Q: What does r2SCAN ΔSCF on r2SCAN+rVV10 geometries give for a surface O atom (bonded to H and La, and to Hf of the adsorbate; donating an H bond to O; 0.2 Å above the adsorbate-free surface's top heavy atom) beside the adsorbed product of the step O-Hf(C5H5)(NMe2)2* + H2O → O-Hf(C5H5)(NMe2)(OH)* + HNMe2 (earlier: HfCp(NMe2)3 binds at O-H and loses NMe2 as HNMe2) on hydroxyl-covered hexagonal La₂O₃(0001) bearing 10.0 OH groups per square nanometer (coverage 0.83 per nm²) (remark: its lab check passed, but had no case like this; one of several forms of this termination; the surface is metastable, as it has a lower form; the product may have lower forms; a little less sure, as it converged slowly)?
A: The binding energy Eb of the oxygen 1s level with respect to the vacuum level of the surface without adsorbates (calibrated to one measured line) is 534.48 eV.

Q: What does HSE06 ΔSCF on r2SCAN+rVV10 geometries give for a surface O atom (bonded to 3 Zn, and to In of the adsorbate; 1.7 Å below the adsorbate-free surface's top heavy atom) beside reacted InMe3 (split into C2H6In (on F and O) and CH3 (on Zn)) on fluorinated w-ZnO(10-10), 11.9 F nm⁻² (coverage 0.75 per nm²) (remark: its lab check passed, but had no case like this; the surface is metastable, as it has a lower form; other products may be lower)?
A: The binding energy Eb of the oxygen 1s level with respect to the vacuum level of the surface without adsorbates (calibrated to one measured line) is 537.10 eV and the XPS chemical shift of O 1s from the substrate component is -0.14 eV.

Task: estimate the HSE06 ΔSCF on r2SCAN+rVV10 geometries result for a surface O atom (bonded to H and Si, and to Fe of the adsorbate; level with the adsorbate-free surface's top heavy atom) beside the adsorbed product of the step O-Fe(C5H5)* + HCOOH → O-Fe(O2CH)* + CpH (earlier: FeCp2 binds at O-H and loses Cp as CpH) on silanol-terminated SiO₂ (α-cristobalite, (101) face) with 4.9 single ≡Si–OH sites per nm² (coverage 0.61 per nm²) (remark: its lab check passed, but had no case like this; the product may have lower forms; less sure, as electrons probably drifted into a level that the hole pulls down).
Answer: binding energy Eb of the oxygen 1s level with respect to the vacuum level of the surface without adsorbates (calibrated to one measured line) 539.57 eV and XPS chemical shift of O 1s from the substrate component 1.62 eV

Q: What does PBEsol ΔSCF on r2SCAN+rVV10 geometries give for a surface O atom (bonded to 3 Al, and to Ga of the adsorbate; 2.0 Å below the adsorbate-free surface's top heavy atom) beside intact adsorbed GaEt3 on amorphous Al₂O₃ bearing 7.2 fluorine atoms per square nanometer (coverage 0.90 per nm²) (remark: its lab check passed, but had no case like this; one small patch, and a learned potential made the glass; the surface is metastable, as it has a lower form; a bond of the surface opens)?
A: The binding energy Eb of the oxygen 1s level with respect to the vacuum level of the surface without adsorbates (calibrated to one measured line) is 538.46 eV and the XPS chemical shift of O 1s from the substrate component is 0.72 eV.

Task: estimate the HSE06 ΔSCF on r2SCAN+rVV10 geometries result for a surface O atom (bonded to 2 Hf, and to C of the adsorbate; 0.8 Å below the adsorbate-free surface's top heavy atom) beside intact adsorbed HCHO on hydroxylated monoclinic HfO₂(-111) surface (2.3 terminal OH/nm², 2.3 bridging OH/nm²) (coverage 0.76 per nm²) (remark: its lab check passed, but had no case like this; a bond of the surface opens).
Answer: binding energy Eb of the oxygen 1s level with respect to the vacuum level of the surface without adsorbates (calibrated to one measured line) 536.52 eV and XPS chemical shift of O 1s from the substrate component 1.32 eV

Task: estimate the r2SCAN ΔSCF on r2SCAN+rVV10 geometries result for a surface O atom (bonded to 3 Zr, and to Si of the adsorbate; 0.9 Å below the adsorbate-free surface's top heavy atom) beside intact adsorbed SiF4 on OH-terminated m-ZrO₂(-111) (4.5 bridging OH nm⁻²) (coverage 0.75 per nm²) (remark: its lab check passed, but had no case like this; a bond of the surface opens).
Answer: binding energy Eb of the oxygen 1s level with respect to the vacuum level of the surface without adsorbates (calibrated to one measured line) 535.21 eV, XPS chemical shift of O 1s from the substrate component 0.55 eV, O 1s XPS shift due to initial-state effects, measured from the substrate's own peak 0.01 eV and O 1s final-state shift vs. the substrate line 0.54 eV